SbGa3N3As [Cm] by r²SCAN (remark: without LO-TO splitting) -> highest zone-center phonon frequency 611 cm⁻¹
CuNiGaAl [P4mm], at the lattice parameters of PdNiGaAl by r²SCAN -> resistivity from phonons at 300 K (in the basal plane) 9.196 μΩ cm, resistivity from phonons at 300 K (along c) 11.54 μΩ cm, electron-phonon coupling constant λ 0.359, electrons' mean free path at 300 K 12.74 nm
BiNbO4 [I4_1/a] by HSE -> lowest optical phonon at the zone centre (negative if imaginary) 54.90 cm⁻¹
Hf2VIrO8 [Cmm2] by HSE -> computed smallest direct gap 1.163 eV